DFT results

## tetragonal NaCaOF (space group P4/mmm, No. 123)
HSE results
calculated min. direct gap: 5.16 eV